Calculated properties

AlN(10-10) with NH<sub>2</sub> on all top-layer Al sites and H on all top-layer N sites, one per site, recoil ejection of Al(NH2) from the surface, kick along the outward normal to the group Al(NH2) as a whole, which has 3 Al-N bonds to the surface and whose Al lies 2.49 Å below the highest atom, 0.93 nm² cell at 0 K, one trajectory after a recoil of 17.25 eV
functional: r²SCAN molecular dynamics
net rise of the Al(NH<sub>2</sub>) over the first 62.3 fs: 3.52 Å
net rise of the Al(NH<sub>2</sub>) over the first 78.66 fs: 4.03 Å
net rise of the Al(NH<sub>2</sub>) over the first 94.94 fs: 4.53 Å